First-principles data

Calculations on C<sub>10</sub>H<sub>15</sub>LiO<sub>2</sub>S (P-1) with r²SCAN+rVV10 shifted to the HSE06 gap yield an E<sub>onset</sub> (direct absorption, α = 1/μm) of 5.01 eV, a theoretical optical absorption onset relative to E<sub>g</sub> of 0.02 eV, an E<sub>onset</sub> (direct absorption, α = 10/μm) of 5.07 eV, a coefficient of direct absorption for 589 nm light of 0.00 per μm and an ideal PCE at 0.5 μm absorber thickness (direct transitions only) of 0.0 %.